Calculated properties

DFT-PBE run on (11-20) ordered Cs₀.₅K₀.₅Br surface in R-3m, 9.9 Å film finished: mean nearest-neighbour (NN) spacing = 3.330 Å, slab thickness between the outermost nuclei = 7.609 Å, shortest interatomic distance = 3.209 Å
GW (G0W0 from PBE) run on ordered Sn₀.₅Ge₀.₅Se₀.₅S₀.₂₅Te₀.₂₅ in Pm finished: calculated bandgap energy = 0.7 eV
DFT-PBE run on TiWO5 in Pmn21, (100) surface, 9.5 Å film finished: mean nearest-neighbour (NN) spacing = 1.786 Å, slab thickness between the outermost nuclei = 8.523 Å, shortest interatomic distance = 1.684 Å
DFT-PBE run on AlGa₂In₃P₆ in P3m1 finished: calculated largest gap near EF = 0.721 eV, calculated energy separation between the highest filled and lowest empty states = 0.721 eV
DFT-PBEsol run on Al2Cu in P-3m1, (10-10) surface, 12.3 Å film finished: near-Fermi-level density of states (DOS, window half-width ≈ 0.2 eV) = 0.347 states/eV per atom
DFT-r2SCAN run on β-P₄Ru, neutral vacant P site (site 2 of 6), 30-atom cell, P-rich (remark: doubtful: it includes the strain energy of another functional's geometry) finished: formation enthalpy = 3.1 eV
DFT-PBE run on ordered YTa₀.₅Nb₀.₅O₄ in P1 finished: mass density = 6.574 g/cm³, mean nearest-neighbour (NN) spacing = 2.031 Å, cell length a = 5.219 Å, unit-cell edge length b = 5.221 Å, cell parameter along the c axis = 5.427 Å, mean Nb–neighbor distance (7 nearest neighbors) = 2.087 Å
DFT (LDA) run on (010) Hf₂O₇Y₂ surface in C2/m, 9.4 Å film finished: EA = 2.3 eV